First-principles data

Crystal, System, Method, Remark, X-ray absorption cross-section σ at O K-edge peak 1 of 2 [Mb], Absolute height of the 2nd of 2 peaks in the oxygen K-edge absorption spectrum [Mb]
glassy InGaZnO4, "O atom (neighbours Zn at 2.10 Å (which has 4 O), In at 2.11 Å (4 O), In at 2.28 Å (5 O), In at 2.42 Å (5 O); 2.45 Å from the defect) at an O vacancy (charge 0; the missing O was bonded to 3 In; nearest metals In at 1.7 Å, In at 1.8 Å, In at 2.1 Å, Zn at 3.1 Å and In at 3.2 Å), 1 eV broadening, energies calibrated against the measured ZnO peak", LAK with a full core hole on r2SCAN geometries, not checked against measurements; a learned potential made the glass, 0.74, 0.93